DFT results

We ran PET-OMat-S+D3(BJ) (machine-learned potential) on Si substituting for Ga (SiGa) in Sc2GaAlO6 (R3) (substituted fraction x = 1/4) and found that its substitution energy is -1.2 eV. We ran DFT-PBEsol on the (100) facet of ordered Ge0.25Si0.75 (Pmn2_1) (H-terminated 11.6 Å slab) and found that its computed band gap is 0.8 eV.